Calculated properties

r2SCAN+rVV10 predicts that CsNi20Sn4Te8 [P4/mmm] (remark: the magnetic order is undecided) has a maximum local moment m_max of 0.15 μ_B, a saturation magnetisation μ_0M_s of 0.04 T, a Fermi-level spin polarization magnitude of 6 % and a ferromagnetic stabilization energy relative to the lowest competing magnetic order of 0.0 meV per magnetic atom.